formula & space group & case & theory & S at carrier concentration 1e+18 cm⁻³ and T = 600 K [μV/K] & S at carrier concentration 1e+19 cm⁻³ and T = 600 K [μV/K] & S at carrier concentration 1e+20 cm⁻³ and T = 600 K [μV/K] & S at carrier concentration 1e+21 cm⁻³ and T = 600 K [μV/K] \\
\hline
half-Heusler VCoSn & F-43m, no. 216 & holes & HSE06 + SOC & 848 & 649 & 452 & 261 \\